Task: estimate the r2SCAN result for Ti4NbIr3 in Pmmm.
Answer: bulk modulus 212 GPa

Task: estimate the r2SCAN result for EuY2UN4 in P21/m.
Answer: density of states at the Fermi level with spin-orbit coupling 0.50 per eV per atom

Q: What does r2SCAN give for ScZrAg6 in Pmm2 (remark: metallic, and in good metals electrons carry most of the heat)?
A: The bulk-to-shear modulus ratio is 2.86, the speed of longitudinal sound waves is 4.22 km s⁻¹, the transverse wave speed c_T is 2.06 km s⁻¹, the mean sound speed is 2.32 km s⁻¹, the Debye temperature T_D is 262 K and the theoretical minimum κ_L is 0.67 W/mK.

Q: What does r2SCAN give for Ba2Au4Zn3Al in P-4m2?
A: The Al 3p PDOS per atom integrated over occupied states is 2.8 and the barycentre of the filled part of the Al 3p band referenced to the Fermi energy is -2.68 eV.